{"formula": "bare TiN(100)", "case": "bis(ethylcyclopentadienyl)ruthenium adsorbed on a full inhibitor layer of octylphosphonic acid (bound by OctPO3H2 → PC8H18O3* + ½ H2; 5.0 per nm²), 1.78 nm² cell, gas at 10 Pa", "xc": "transition-state theory on rev-vdW-DF2//r2SCAN+rVV10", "remark": "not checked against measurements; its electronic state is in doubt; with estimated vibrations", "log10(equilibrium coverage) of the molecularly adsorbed species at 250 °C, as a fraction of sites and with reactions neglected": -11.0}
{"formula": "a-HfO2 (6.7 OH/nm²)", "case": "reaction O-H* + Hf(NMe2)4 → O-Hf(NMe2)3* + HNMe2 (Hf(NMe2)4 = tetrakis(dimethylamido)hafnium) at a full inhibitor layer of HCOOH (bound by HCOOH + OH* → CHO2* + H2O; 6.7 per nm²), less one molecule per cell,, 1.19 nm² cell", "xc": "HSE06-D3(BJ)//r2SCAN+rVV10", "remark": "not checked against measurements; a lower path may exist; an unconfirmed saddle; one patch of a glass that a learned potential made; other bonds change too; the inhibitors move aside, over an unknown barrier", "transition-state level, with the zero of energy at the separated reactants [eV]": -1.00, "ΔE‡ (from the adsorbed state) [eV]": 0.29}